Simulation summary

SmTiTaO<sub>6</sub> [Pna2<sub>1</sub>, No. 33] / r²SCAN / formation energy from the elements: -3.48 eV atom⁻¹
Cr<sub>2</sub>GeSe<sub>4</sub> [C2/m, No. 12] / HSE / theoretical energy gap: 0.46 eV
monoclinic ScAlSe₃ [C2/m, monoclinic] / r²SCAN+rVV10 / net magnetization: 0.00 μB per atom
RhBO<sub>3</sub> [P6<sub>3</sub>22, No. 182] / G0W0@r²SCAN / smallest vertical quasi-particle gap at the G₀W₀ level with an r²SCAN reference: 2.53 eV / lowest direct bandgap relative to the fundamental bandgap (one-shot GW from r2SCAN): 0.01 eV
Mg2TiO4 [Pnma], temperature: 300 / Boltzmann equation in r²SCAN / κ<sub>l</sub>,avg at T = 300 K (r²SCAN): 5 W/mK / smallest principal value of the lattice thermal conductivity tensor at 300 K from the Boltzmann transport equation with r²SCAN: 3.30 W/mK / κ<sub>L</sub>,max/κ<sub>L</sub>,min at 300 K (r2SCAN, BTE): 1.82 / r2SCAN Boltzmann-equation mean phonon linewidth relative to frequency at 300 K: 2.4 % / fractional contribution of intermode tunnelling to κ<sub>ph</sub> at T = 300 K from the phonon Boltzmann equation in r2SCAN: 13 %
BaMnSi [P4/nmm, No. 129] / r²SCAN+rVV10 / density: 4.79 g/cc / energy relative to the most stable decomposition products: -18 meV atom⁻¹ / cohesive energy E<sub>c</sub>: 3.93 eV atom⁻¹ / N(E<sub>F</sub>): 0.16 per eV per atom
defect chalcopyrite mercury gallium telluride / r²SCAN / formation energy from the elements: -0.37 eV atom⁻¹
CsTaB2O6 [Cm], start: r²SCAN / GW (G0W0@r²SCAN) / theoretical energy gap: 5.69 eV